[PBEsol] an NbOI2-type monolayer of TaOFCl (F above, Cl below), in a form with no polar shift, on the polar form's lattice (remark: not checked against measurements; it has no polar well): ΔE relative to the polar phase = 0.01 meV per 8-atom cell
[PBEsol] NbOI2-structured monolayer TiOCl2, nonpolar reference, fully relaxed (remark: not checked against measurements): ΔE relative to the polar phase = 103.69 meV per 8-atom cell